Simulation summary

low-density a-InGaZnO4 model with ρ = 5.24 g·cm⁻³, Zn atom (bonded to 3 O; 3.97 Å from the defect) at an O vacancy holding two H (charge 0; as two H on metals; the missing O was bonded to 2 Ga and 1 Zn; nearest metals Zn at 1.7 Å, Ga at 2.0 Å, Ga at 2.7 Å, Zn at 2.8 Å and Zn at 3.5 Å) | DFT-r2SCAN (remark: such values missed their lab check; a learned potential made the glass; includes a lasting rearrangement of the glass) | ⁶⁷Zn NQCC (C_Q): 54.0 MHz | EFG asymmetry parameter η: 0.24